Computed values

## pristine Al(111), C atom (bonded to 3 H and C; one of 4 alike) of intact adsorbed Si(OEt)4, adsorbed at a surface density of 0.91 × 10¹⁴ per cm²
r2SCAN ΔSCF on r2SCAN+rVV10 geometries results
remark: not checked against measurements
initial-state part of the C 1s shift (relative to C bonded to 3 H and C in gaseous Si(OEt)4, after adding the adsorbate-free surface's work function): 1.25 eV

## clean NiSi(010) (Pnma setting, b the shortest axis), C atom (bonded to 3 H and N; one of 8 alike) of intact adsorbed Sn(NMe2)4, adsorbed at a surface density of 0.44 × 10¹⁴ per cm²
r2SCAN ΔSCF on r2SCAN+rVV10 geometries results
remark: not checked against measurements; the thin slab distorts; the surface is metastable, as it has a lower form; at best metastable, as a reacted form is lower
C 1s core-level shift excluding final-state screening (vs. C coordinated to 3 H and one N in Sn(NMe2)4 gas, adsorbate-free substrate work function added): 0.40 eV